DFT results

## ordered InAs0.2P0.8 in Cmc21, (310) surface plane
r2SCAN+rVV10 results
surface energy: 0.74 J/m²

## In4Al15BAs20 in P1, (10-1) surface plane
r2SCAN+rVV10 results
surface energy: 0.82 J/m²

## Hg2Ge2AsP3 in C2, (10-1) surface plane
r2SCAN results
surface energy: 0.59 J/m²

## AcPtSb (actinium platinum antimonide) in P63/mmc, (10-13) surface plane
r2SCAN results
surface energy: 0.94 J/m²